Computed values

ωB97M-V/SMD//B3LYP-D4 predicts that the wet-etch step in which aqueous F⁻ breaks the Si-Sn bond of the SiGeSn cluster model SiF3-SnH3 (3 added explicit waters, c(etchant) = 1 mol/L, along the associative path) (remark: this method missed its lab check) has an electronic energy change from the isolated reactants to the product complex of -176.9 kJ mol⁻¹.
ωB97M-V/SMD//B3LYP-D4 gives the aqueous cleavage of the Si-N bond of Si(NH2)3-N(SiH3)2 (a cluster model of silicon nitride) by H2PO4⁻ (3 further explicit waters, etchant at 1 mol/L, associative path) (remark: this method missed its lab check) an electronic energy change from the isolated reactants to the product complex of -133.8 kJ mol⁻¹.
ωB97M-V/SMD//B3LYP-D4 gives the aqueous cleavage of the Si-N bond of Si(NH2)2F-NHSiH3 (a cluster model of silicon nitride) by OH⁻ with N(CH3)4⁺ (3 further explicit waters, etchant at 1 mol/L, its parts already together, associative path) (remark: this method missed its lab check) an electronic energy change from the isolated reactants to the product complex of -101.2 kJ mol⁻¹.
ωB97M-V/SMD//B3LYP-D4 gives H3PO4-mediated hydrolytic B-O cleavage of B(OH)2-OSi(OH)3 (a cluster representing borosilicate glass) in water (3 added explicit waters, c(etchant) = 1 mol/L, along the associative path) (remark: this method missed its lab check) an electronic energy change from the isolated reactants to the product complex of -43.3 kJ mol⁻¹.
ωB97M-V/SMD//B3LYP-D4 gives Si-O bond breaking by HF(aq) in SiO2 modeled as a Si(OH)F2-OSi(OH)3 cluster (3 added explicit waters, c(etchant) = 1 mol/L, along the associative path) (remark: this method missed its lab check) an electronic energy change from the isolated reactants to the product complex of -56.2 kJ mol⁻¹.
ωB97M-V/SMD//B3LYP-D4 gives Ga-Sb bond breaking by H3PO4(aq) in GaSb modeled as a Ga(OH)2(H2O)-SbH2 cluster (extra explicit waters: 3, etchant: 1 M, path: new group binds to the metal first) (remark: this method missed its lab check; includes the metal's uptake of water; the metal may hold too few waters) an electronic energy change from the isolated reactants to the product complex of -68.0 kJ mol⁻¹.
ωB97M-V/SMD//B3LYP-D4 gives the aqueous cleavage of the Si-C bond of Si(NH2)3-CH2SiH3 (a cluster model of SiCN) by acid hydrolysis with H3O⁺ (3 further explicit waters, etchant at 1 mol/L, associative path) (remark: this method missed its lab check) an electronic energy change from the isolated reactants to the product complex of -251.4 kJ mol⁻¹.
ωB97M-V/SMD//B3LYP-D4 gives Si cluster model Si(SiH3)2(OH)-H undergoing Si-H oxidation by peroxyacetic acid in water (3 extra explicit H2O, [etchant] = 1 M, multistep oxidation pathway) (remark: this method missed its lab check) an electronic energy change from the isolated reactants to the product complex of -489.1 kJ mol⁻¹.
ωB97M-V/SMD//B3LYP-D4 predicts that Si–O bond cleavage in Si(OSiH3)F2-OSiH3 (SiO2 cluster model) by HF2⁻ and NH4⁺ in aqueous solution (1 M pre-complexed etchant, +3 explicit H2O, associative route) (remark: this method missed its lab check) has an electronic energy change from the isolated reactants to the product complex of -82.1 kJ mol⁻¹.
ωB97M-V/SMD//B3LYP-D4 gives the aqueous cleavage of the B-O bond of B(OH)2-OSi(OH)3 (a cluster model of borosilicate glass) by water (helped by F⁻) (3 added explicit waters, c(etchant) = 1 mol/L, along the associative path) (remark: this method missed its lab check) an electronic energy change from the isolated reactants to the product complex of -70.6 kJ mol⁻¹.
ωB97M-V/SMD//B3LYP-D4 gives the reaction in water of the OH⁻ anion with the silicon nitride model compound Si(NH2)2(OH)-NH2 to break the Si–N bond (3 added explicit waters, c(etchant) = 1 mol/L, along the associative path) (remark: this method missed its lab check) an electronic energy change from the isolated reactants to the product complex of -106.0 kJ mol⁻¹.
ωB97M-V/SMD//B3LYP-D4 gives the aqueous cleavage of the Si-O bond of Si(C2H5)(OH)2-OSiH3 (a cluster model of a low-k film or a silane's monolayer) by HF (3 added explicit waters, c(etchant) = 1 mol/L, along the associative path) (remark: this method missed its lab check) an electronic energy change from the isolated reactants to the product complex of -48.7 kJ mol⁻¹.